Calculated properties

* HfV₂Se₆ (hafnium vanadium selenide) (space group C2/m, no. 12): LDA D(E) averaged from about 0.2 eV below to about 0.2 eV above EF 0.511 states/eV per atom, spin polarization near EF 55.48 %, maximum atom-resolved spin moment 1.056 Bohr magnetons
* CuSb (space group P21/m), at 4 GPa: LDA D(E) averaged from about 0.2 eV below to about 0.2 eV above EF 0.400 states/eV per atom, Fermi velocity averaged over the Fermi surface 9.750 10⁵ m/s